DFT results

amorphous form of InGaZnO$_{4}$, O atom (bonded to 1 In, 1 Ga and 1 Zn; 3.24 Å from the defect) at interstitial H (charge -1; as a hydroxyl; nearest metals Zn at 2.5 Å, Ga at 2.6 Å, Ga at 2.6 Å, Zn at 2.7 Å and In at 3.0 Å) | HSE06 on r2SCAN geometries (remark: such values missed their lab check; a learned potential made the glass; it may ionize in a larger cell; metals trap two of the electrons, and in HSE06 such forms are almost never as stable as charge +1; includes a lasting rearrangement of the glass) | ¹⁷O QCC (C_Q): -3.60 MHz